Computed values

Mo₄SnPN₂ (P6̄m2), using the Ti₄SnPN₂ cell parameters | HISS | near-Fermi-level density of states (DOS, window half-width ≈ 0.2 eV) 0.352 states/eV per atom
Ca-Ni-Sn compound CaNiSn (P4/nmm) | LDA | near-Fermi-level density of states (DOS, window half-width ≈ 0.2 eV) 0.705 states/eV per atom
Mg-Mo-Rh compound MgMoRh₂ (P4/mmm) | r²SCAN | near-Fermi-level density of states (DOS, window half-width ≈ 0.2 eV) 0.669 states/eV per atom | intraband plasma frequency ωp (isotropic average) 6.425 eV | in-plane Drude plasma frequency 6.279 eV | intraband plasma frequency ωp (E ∥ c) 6.708 eV | direction-averaged ρλ 7.469 10⁻¹⁶ Ω m² | ρλ figure of merit for basal-plane transport 7.767 10⁻¹⁶ Ω m²
Ge₆SiC (R3m), +1% strain along the [0001] axis, no transverse cell relaxation | HISS | near-Fermi-level density of states (DOS, window half-width ≈ 0.2 eV) 0.039 states/eV per atom | ΔE vs. the undeformed cell 1.419 meV per atom | σ (uniaxial, tension positive) 2.297 GPa
Au₂ZnSnS₃Te (Cm), using the Au₂CdSnS₃Te cell parameters | r2SCAN+SOC | near-Fermi-level density of states (DOS, window half-width ≈ 0.2 eV) 0.145 states/eV per atom
ZrV2NbN4 (P4/mmm) | rVV10+SOC (remark: not the ground state) | near-Fermi-level density of states (DOS, window half-width ≈ 0.2 eV) 0.729 states/eV per atom | largest single-site spin moment (m_max) 1.179 μB | maximum magnitude of the site-projected orbital moment 0.017 μB
rock salt titanium monocarbide, +1.5% uniaxial strain parallel to [001] | HSE06 | near-Fermi-level density of states (DOS, window half-width ≈ 0.2 eV) 0.096 states/eV per atom | ΔE vs. the undeformed cell 3.249 meV per atom | σ (uniaxial, tension positive) 6.939 GPa
Mg2Sc6O (Fm-3m) | optB88-vdW | near-Fermi-level density of states (DOS, window half-width ≈ 0.2 eV) 1.050 states/eV per atom
Rh-Cu-In compound RhCu₂In (P4/mmm), +2.4% uniaxial strain parallel to [001] | LDA | near-Fermi-level density of states (DOS, window half-width ≈ 0.2 eV) 0.221 states/eV per atom | average band velocity magnitude at EF 7.102 10⁵ m/s | ΔE vs. the undeformed cell 3.261 meV per atom | σ (uniaxial, tension positive) 3.510 GPa
Ti-Ag compound TiAg₃ (P6₃/mmc), (0001) biaxial strain, ε = -2% | PBEsol | near-Fermi-level density of states (DOS, window half-width ≈ 0.2 eV) 1.081 states/eV per atom | spin polarisation near the Fermi level 25.84 % | largest single-site spin moment (m_max) 0.628 μB | ΔE vs. the undeformed cell 9.744 meV per atom | average of the two in-plane principal stresses (tension taken as positive) -4.988 GPa
Sc-Ag compound Sc₂Ag₃ (I4/mmm), under 10 GPa pressure | HSE06 | near-Fermi-level density of states (DOS, window half-width ≈ 0.2 eV) 0.455 states/eV per atom
Sc₄AsTe₃ (Cmmm), using the La₄AsTe₃ cell parameters | LDA | near-Fermi-level density of states (DOS, window half-width ≈ 0.2 eV) 0.818 states/eV per atom
Ca-Mg-Zn-Al compound CaMgZn₂Al₂ (P3̄m1) | WC | near-Fermi-level density of states (DOS, window half-width ≈ 0.2 eV) 0.391 states/eV per atom
Hf-Ti-Pd compound Hf₃TiPd₂ (P4mm), (001) biaxial strain, ε = -1.6% | TM | near-Fermi-level density of states (DOS, window half-width ≈ 0.2 eV) 0.688 states/eV per atom | ΔE vs. the undeformed cell 3.196 meV per atom | average of the two in-plane principal stresses (tension taken as positive) -1.725 GPa
Al5N2P2Sb (R3m), on the lattice of Ga5N2P2Sb | HSE06 (remark: doubtful) | near-Fermi-level density of states (DOS, window half-width ≈ 0.2 eV) 0.102 states/eV per atom
Hf₃TaAl₂C₂ (hafnium tantalum aluminum carbide) (P3m1) | SOGGA | near-Fermi-level density of states (DOS, window half-width ≈ 0.2 eV) 0.327 states/eV per atom